Calculated properties

Task: estimate the QSGW result for CdIn₂GeN₄ (No. 121).
Answer: smallest direct gap from quasiparticle self-consistent GW 1.79 eV